crystal	symmetry	system	theory	volume [Å^3/atom]
Rb1 Sc1 Te2	P6$_3$/mmc	+0.8% isotropic strain within the (0001) plane	MS2	34
Cl2 F2 K2 Pb1	I4/mmm	-	r²SCAN	27
In3AlSe6	R3	-	GGA-PBEsol	24
N2 Ta1 Y1	P6$_3$/mmc	-	MACE-MPA-0 (machine-learned potential)	12